Simulation summary

the gas-phase dissociation Co(allyl)⁻ → Co + allyl⁻ was studied in ωB97M-V//ωB97X-D3(BJ) (remark: not checked against measurements; a ground state's spin is unsure), where its dissociation energy at 0 K equals 2.12 eV.

the gas-phase dissociation MoCpCl(CO)⁺ → MoCp(CO) + Cl⁺ was studied in ωB97M-V//ωB97X-D3(BJ) (remark: not checked against measurements; a ground state's spin is unsure), where its dissociation energy at 0 K equals 10.62 eV.